Computed values

formula, space group, functional, bulk modulus B_0 [GPa]
CoInAlSe4, I-4, SevenNet-0 (machine-learned potential), 27
YSc2In2N5, I4/mmm, PBEsol, 183